DFT results

[PBEsol] AgAl₄ (I4/m): density of states within about 0.4 eV of the Fermi level = 0.374 states/eV per atom
[r²SCAN+rVV10] PtGeS₂Se (C2/m), phosphorus atom occupying a sulfur lattice site (PS) (2-fold site), 8.33% P: net spin moment of the cell = 1 μB, largest spin moment on one atom = 0.445 μB